Simulation summary

Compound; Case; Method; Remark; Result
reaction Co(iPr-amd)* → Co(CH3CH(CH3)NC(CH2)NCH(CH3)CH3)* + H* on Si-terminated CoSi2(111); iPr-amd: N,N'-diisopropylacetamidinate; r2SCAN+rVV10//rev-vdW-DF2; the same calculation in rev-vdW-DF2 missed its lab check; E_a from the adsorbed reactant 1.52 eV
SiIN(CH3)2(a) → SiN(CH3)2(a) + I(a) on the Si-terminated (112) face of the tetragonal polymorph of WSi2; -; rev-vdW-DF2; this method missed its lab check; E_a from the adsorbed reactant 0.09 eV
C2H4(a) → CH2CH(a) + H(a) on the Si-terminated (112) face of the tetragonal polymorph of MoSi2; -; optB88-vdW//rev-vdW-DF2; "the same calculation in rev-vdW-DF2 missed its lab check; the surface itself rearranges"; "E_a from the adsorbed reactant 1.26 eV; transition-state level on the energy profile, with the gas-phase reactant as zero -0.03 eV"
the reaction CCHCHC(C)C* → CCHCHCC* + C* on Ru(10-15); -; RPBE//rev-vdW-DF2; -; E_a from the adsorbed reactant 1.07 eV
H-transfer step from adsorbed CCCHCHCC to the Mo(321) surface, CCCHCHCC* → CCCHCCC* + H*; -; r2SCAN+rVV10//rev-vdW-DF2; the same calculation in rev-vdW-DF2 missed its lab check; E_a from the adsorbed reactant 1.02 eV
reaction Ti(NH3)(Cp)* → Ti(Cp)* + NH3* on N/Ti-terminated TiN(100); -; rev-vdW-DF2; "this method missed its lab check; the saddle has no imaginary mode on a rigid slab"; E_a from the adsorbed reactant 0.50 eV
surface reaction Mo(HI)(NH)I3(ads) → Mo(NH)I3(ads) + HI(ads) on Mo/N-terminated β-Mo2N(001); -; rev-vdW-DF2; "this method missed its lab check; the program warned about an electronic state; only an estimate, as no saddle converged"; E_a from the adsorbed reactant 0.20 eV
the reaction Al(CH3)2F* → Al(CH3)F* + CH3* on Al-terminated Al3Ti(110); -; rev-vdW-DF2; this method missed its lab check; "E_a from the adsorbed reactant 0.03 eV; transition-state level on the energy profile, with the gas-phase reactant as zero -1.30 eV"